Simulation summary

1. Nd₂O₂Te (neodymium oxytelluride) in No. 139: DFT-r2SCAN averaged LO-phonon energy ELO 34 meV